Simulation summary

Task: estimate the HISS result for the (110) surface of Mo8Ru (I4/mmm) (19.8 Å film).
Answer: E_vac − EF 4.89 eV

Q: What does HISS give for the La4Cu2O (100) surface (I4/mmm, #139) (7.4 Å film)?
A: The E_vac − EF is 2.60 eV.